| formula | case | theory | result |
|---|---|---|---|
| precursor complex of the gas-phase MoO<sub>2</sub>Br<sub>2</sub> + HOSiH<sub>2</sub>OSiH<sub>2</sub>OH reaction yielding MoO(OSiH<sub>2</sub>OSiH<sub>2</sub>OH)(OH)Br<sub>2</sub> | singlet; path: proton relay through the neighboring OH; second reactant: a molecular model of a pair of neighbouring silanols; surface modeled: silica | ωB97X-D3(BJ) | bond order from Mayer analysis of the longer H–O bond formed on going from reactants to products 0.00 |
| the gas-phase reaction MoH2Cp2 + HOSiH2OSiH2OH → MoH(OSiH2OSiH2OH)Cp2 + H2 | second reactant: a molecular model of a pair of neighbouring silanols; surface modeled: silica | ωB97X-D3(BJ) | H-O Mayer bond order (longer reacting bond in the second reactant) 0.93 |
| the gas-phase reaction HfCp2Cl2 + HOSiH2OSiH2OH → Hf(OSiH2OSiH2OH)Cp2Cl + HCl | second reactant: a molecular model of a pair of neighbouring silanols; surface modeled: silica | ωB97X-D3(BJ) | H-O Mayer bond order (longer reacting bond in the second reactant) 0.93 |